Formula & Case & Theory & Remark & E$_{vac}$ − E$_{CBM}$ [eV] \\
\hline
AsB & 2D sheet & revPBE+D3(BJ) & - & 4.10 \\
BiScSe$_{2}$Te & 2D sheet & HSE06+D3(BJ) & doubtful & 3.90 \\
SnSSe & sheet & BLYP & doubtful & 4.83 \\
Hf$_{3}$S$_{4}$Se$_{2}$ & 2D sheet, in-plane strain: -1.5%, biaxial & r2SCAN meta-GGA & - & 5.01 \\
BrFN$_{2}$Ti$_{2}$ & 2D sheet, in-plane strain: +1%, biaxial & HSE06 hybrid DFT & doubtful & 5.59 \\
HfSe$_{6}$Zr$_{2}$ & 2D sheet & BLYP & - & 4.80 \\
H$_{2}$O$_{2}$Zn & 2D sheet, in-plane strain: +2%, biaxial & DFT (PBE) & - & 1.61 \\
WSSe & sheet, +0.8% biaxial strain in its plane & DFT (PBEsol) & doubtful & 4.09 \\
LuTaS2Se2 & sheet & HSE03 & doubtful & 6.06 \\
S$_{2}$W & 2D sheet & HSE06@PBE & - & 3.56 \\
Bi$_{3}$S$_{3}$SbTe$_{3}$ & 2D sheet, in-plane strain: +1%, biaxial & PBE+D3 & doubtful & 4.81 \\
BiInSb$_{4}$Se$_{6}$Te$_{3}$ & 2D sheet, in-plane strain: +4.8%, biaxial & DFT (PBEsol) & doubtful & 5.07 \\
MoS$_{2}$ & 2D sheet, in-plane strain: +1.2%, biaxial & HSE06@PBE & - & 4.14 \\
BiITe & 2D sheet, in-plane strain: +0.75%, biaxial & DFT-LDA & doubtful & 4.19 \\
Bi$_{3}$GaSe$_{3}$Te$_{3}$ & 2D sheet, with the lattice vectors of Bi$_{3}$SbSe$_{3}$Te$_{3}$ & r2SCAN meta-GGA & - & 4.96 \\
InSe & 2D sheet, in-plane strain: +2.4%, biaxial & HSE06 hybrid DFT & - & 4.54 \\
BiInSTe2 & sheet & PW91 & doubtful & 4.52 \\
SnI2 & sheet & DFT (PBE) & - & 3.97 \\
S$_{2}$Zr & 2D sheet & HSE06@PBE & - & 4.82 \\
Cl$_{3}$Y & 2D sheet, in-plane strain: +1.5%, biaxial & DFT (PBE) & - & 3.22 \\
GeBi2Te4 & sheet, +2% biaxial strain in its plane & HSE06 hybrid DFT & doubtful & 4.55 \\
InS & 2D sheet, uniaxial strain of +1.5% in the sheet plane, transverse to the shortest primitive vector & rev-vdW-DF2 & - & 5.03 \\
BiSbSe$_{3}$ & 2D sheet & DFT (PBEsol) & doubtful & 5.07 \\
ScCl3 & sheet & HSE06 hybrid DFT & - & 3.56 \\
SSn & 2D sheet, in-plane strain: -0.75%, biaxial & r2SCAN meta-GGA & doubtful: it relaxed to a cell whose proportions differ from the given one's by over 8% & 3.12 \\
Cl$_{2}$InTe$_{2}$Y & 2D sheet, in-plane strain: +2.4%, biaxial & DFT (PBE) & doubtful & 3.98 \\
GeSe & 2D sheet & HSE06 hybrid DFT & - & 3.37 \\
InSb$_{3}$Se$_{6}$ & 2D sheet & r2SCAN meta-GGA & doubtful & 4.56 \\
MoS$_{7}$TeW$_{3}$ & 2D sheet, in-plane strain: +1.2%, biaxial & revTPSS & doubtful & 3.93 \\
Br$_{4}$Hf$_{2}$N$_{4}$TiZr & 2D sheet, in-plane strain: +0.75%, biaxial & r2SCAN meta-GGA & doubtful & 5.02 \\
Ba5SnO6 & sheet & r2SCAN meta-GGA & doubtful & 0.61 \\
HfS$_{2}$ & 2D sheet & DFT (PBE) & - & 5.11 \\